First-principles data

YbB2 (space group P6/mmm), (0001) face, terminated by a half-occupied layer of Yb over 2 B; r²SCAN; tensile surface stress averaged over directions 2.7 N/m
BiTeI (space group P21/m), H in an interstitial position (H_i), in the growth environment that most promotes this defect; r²SCAN+rVV10 with HSE06 band edges (remark: further charges may be stable); formation energy with Fermi level at valence band top (charge +1) 0.80 eV; formation energy with Fermi level at valence band top (charge -1) 3.27 eV
Sr0.5Ba0.5S3 (space group P-421m), random-alloy phase; HSE; theoretical band gap 2.52 eV
Mg2SiO4 (space group Cmc21), Li on Mg's site, site 4a at 0 0.36 0.17; r²SCAN with HSE06 band edges (remark: further charges may be stable); transition level above valence band (0/-1) 1.50 eV; transition level below conduction band (0/-1) 5.24 eV
RuP3 (space group P-1), H in an interstitial position (H_i); HSE; transition level above valence band (+1/-1) 1.64 eV; transition level below conduction band (+1/-1) 0.29 eV
K6Na3AlSb4 (space group P63/mmc), (0001) face, terminated by a half-occupied layer of Sb over 3 K; r²SCAN+rVV10; surface energy 0.56 J/m²
ScPtZn (space group Cmcm), (001) surface, ending in half a plane of Zn over ScPt; r²SCAN; tensile surface stress averaged over directions 1.4 N/m
C (space group Fd-3m), N-As pair (N_C–As_C); r²SCAN; transition level above valence band (+2/+1) 1.69 eV; transition level above valence band (+1/0) 2.48 eV
LiSmGe (space group P-62m), (10-10) face, terminated by Sm over Ge; r²SCAN; work function 2.76 eV
GaAlN2 (space group P3m1), C dopant on a N site (C_N), 1b site (1/3, 2/3, 0.87); r²SCAN with HSE06 band edges; transition level above valence band (0/-1) 1.42 eV; transition level below conduction band (0/-1) 2.79 eV
Mg4CdS5 (space group I-4m2), S on Cd's site; r²SCAN with HSE06 band edges; emission width at 300 K (hole capture at charge -1) 0.56 eV
CaWO4 (space group I41/amd), (1 1 0) face, terminated by 2 O over CaW; r²SCAN; surface energy 0.60 J/m²